Q: What does rVV10 give for Pb2NiF6 (space group P-3) (on the lattice of Sn2NiF6)?
A: The mean nearest-neighbour distance is 2.158 Å and the average nearest-neighbor distance at the 9-coordinate Pb site is 2.623 Å.

Task: estimate the PBEsol result for Mn₂SrAs₂ (space group P3̄m1, #164) (keeping the SrMn₂P₂ lattice).
Answer: mean nearest-neighbour distance 2.436 Å and average nearest-neighbor distance at the 4-coordinate As site 2.321 Å